Calculations on C on O's site next to Si on Hf's site in HfO2 in Pca21 (in its lowest form at each charge) with HSE06 (remark: not checked against measurements) yield a relaxation volume at charge +2, Fermi level at the top of the valence band of 0.8 Å³, a trace of the relaxation volume tensor for q = +2, E_F at the CBM of 3.7 Å³, a change in formation energy per unit tensile biaxial strain in the (001) plane for charge state +2 with the Fermi level at the valence band maximum of -156 meV/% and a strain derivative of the defect formation energy under uniaxial tension along [100], charge state +2, Fermi level at the VBM of -217 meV/%.